According to r2SCAN+rVV10, one CO2 molecule in normal-density SiO₂ continuous random network generated by bond switching (most favorable site in one cell, center to nearest glass atom 3.04 Å before insertion, shortest contact after insertion 3.04 Å for C–O, no thermal motion) (remark: the glass is a bond-switching model) has a 7th highest harmonic frequency from the guest-only partial Hessian of 60 cm⁻¹, a 8th highest harmonic frequency from the guest-only partial Hessian of 40 cm⁻¹ and a 9th highest harmonic frequency from the guest-only partial Hessian of 30 cm⁻¹. At the r2SCAN+rVV10 level, one CO2 molecule in porous methylated silica glass (SiCOH) containing two CH3 groups per three Si (modeled by Si₂₇C₁₈O₄₅H₅₄) (at the TS, bottleneck of one cell, d(center–nearest atom) = 2.64 Å in the unperturbed host, guest–host d_min = 2.75 Å for C···H) (remark: the glass is a bond-switching model; one of the path's saddles is unconfirmed, so the barrier may be too low; a lower path may be missing) shows a 7th highest harmonic frequency from the guest-only partial Hessian of 30 cm⁻¹.